Compound, Symmetry, Case, Theory, Remark, Fermi contact hyperfine constant of ⁷⁵As [MHz], ⁷⁵As anisotropic HFCC (A∥ − A_iso)/2 [MHz]
zinc-blende GaAs, F-43m, "B on Ga's site next to interstitial H, charge 0, spin 1/2, about C3v symmetry, nucleus: As with 4 Ga at 2.44 to 2.46 Å, 3.74 Å from the atom with the most spin, mean of 3 alike", r2SCAN on HSE06 geometries, the isotropic part lacks core polarization; in a test radical the isotropic part was over 25% off the all-electron value, 53.4, 9.32